[optB88-vdW] monoclinic PbSn3Ca2Te6 (space group C2, No. 5) (remark: doubtful: it includes the strain energy of another functional's geometry): formation energy referenced to the Immm phases of CaPb2Te3 and CaSn2Te3 = 0.779 meV/atom
[r2SCAN meta-GGA] orthorhombic PbSnCaTe3 (space group Imm2, No. 44): formation energy referenced to the Immm phases of CaPb2Te3 and CaSn2Te3 = 1.907 meV/atom
[optB88-vdW] monoclinic Pb3SnCa2Te6 (space group C2, No. 5) (remark: doubtful: it includes the strain energy of another functional's geometry): formation energy referenced to the Immm phases of CaPb2Te3 and CaSn2Te3 = 0.770 meV/atom